Computed values

tetragonal Ba$_4$MgTe$_5$ [I4/mmm] / HSE06 / calculated smallest direct gap: 1.921 eV
cubic MnFeNiGa [F-43m] / PBEsol / bulk modulus: 209 GPa
trigonal Ta$_2$VPd$_9$ [P-3m1] / PBEsol / net moment: 0.3 μB/atom
orthorhombic Nb$_5$Si [Cmmm] / TPSS / density of states within about 0.4 eV of the Fermi level: 0.875 states/eV per atom
rhombohedral zinc germanium dinitride (ZnGeN$_2$) [R3m] / PBEsol / shear modulus (Hill average): 79.45 GPa / Young's modulus (Hill average): 205.0 GPa / elastic constant C11: 289.6 GPa / elastic constant C12: 116.4 GPa / elastic constant C13: 84.26 GPa / elastic constant C33: 317.3 GPa
Co2FePb [Fm-3m] / AM05 / net moment: 1.4 μB/atom
tetragonal HfRuTiSi$_2$ [I-4m2], lattice fixed to that of HfRuNiSi$_2$ / r2SCAN / lowest optical phonon at the zone centre (negative if imaginary): 131.9 cm⁻¹
chalcopyrite magnesium germanium diarsenide / HSE06 / volume: 25 Å³/atom
monoclinic Ca$_2$Cd$_3$Se$_4$Te [Cm] / PBEsol / volume: 25 Å³/atom
tetragonal Cr$_5$Ru$_3$ [P4/mmm] / HSE06 / energy of formation: 0.8 eV/atom
Ca2Ga4Se7S [Pm] / r2SCAN / static permittivity: 12
orthorhombic TiRu$_2$PtAl$_2$ [Cmmm] / PET-OMat-S (machine-learned potential) (remark: without LO-TO splitting) / top optical phonon: 336 cm-1
rhombohedral Sn$_3$SeS$_5$ [R3], -0.75% axial strain in the [11-20] direction / HSE06+D3(BJ) / volume: 22 Å³/atom
tetragonal PtNi$_4$ [I4/m] / PBEsol+SOC / net moment: 0.6 μB/atom
cubic TiIrCoAl [F-43m], under an applied pressure of 16 GPa / MS-PBEl / volume: 13 Å³/atom
Sc2Ru3Ni [R-3m] / PET-OMat-S (machine-learned potential) / volume: 16 Å³/atom
MgRh2NiC [P4/mmm] / HISS (remark: without LO-TO splitting) / top optical phonon: 469 cm-1
hexagonal magnesium boronitride (Mg$_3$BN$_3$) [P6$_3$/m], under an applied pressure of 3 GPa / r²SCAN+D3(BJ) / calculated smallest direct gap: 3.272 eV
trigonal BiTeF [P3m1], -0.8% axial strain in the [11-20] direction / r²SCAN+D3(BJ) / volume: 25 Å³/atom
rhombohedral InAl$_4$P$_5$ [R3m], +1% (0001) biaxial strain, out-of-plane dimension fixed / M05-2X / calculated smallest direct gap: 4.920 eV
tetragonal NaBeP [P4/nmm] / mBEEF / energy of formation: -0.6 eV/atom
YAlOSe2 [P4/nmm] / MACE-MPA-0 (machine-learned potential) (remark: without LO-TO splitting) / top optical phonon: 503 cm-1
tetragonal CaScTaIr$_2$ [I-4m2] / optB88-vdW / density of states within about 0.2 eV of the Fermi level: 0.710 states/eV per atom
cubic V$_3$PtN [Pm-3m] / PBEsol / bulk modulus: 273 GPa
rhombohedral Mg$_2$Cd$_2$HgTe$_5$ [R3m] / r2SCAN / hole mass (harmonic mean over directions): 0.233 m_e
tetragonal TaPt [P4/nmm], +3% (100) biaxial strain, out-of-plane dimension fixed / r2SCAN / mean distance to the nearest neighbour: 2.725 Å / shortest distance from Ta to its first shell of neighbours: 2.725 Å / longest distance from Ta to its first shell of neighbours: 3.446 Å
tetragonal LiIn$_2$SbTe$_2$ [I-4m2] / TM / volume: 33 Å³/atom
Au2Ag2In [C2/m] / HSE06 / calculated band gap: 0.0 eV
orthorhombic CsRb$_2$AgF$_4$ [Imm2] / HSE06 (remark: doubtful: it includes the strain energy of another functional's geometry) / energy of mixing from Cs3AgF4 and Rb3AgF4 in the Immm structure: 12.99 meV/atom
tetragonal B$_2$NP [P-4m2] / optB86b-vdW / volume: 9 Å³/atom
trigonal ZrMoSe$_3$Te [P3m1], under an applied pressure of 4 GPa / r²SCAN+rVV10 / volume: 22 Å³/atom
tetragonal Ti$_2$VBi [P4/mmm] / WC / density of states within about 0.2 eV of the Fermi level: 0.928 states/eV per atom / mean Fermi velocity: 2.806 10⁵ m/s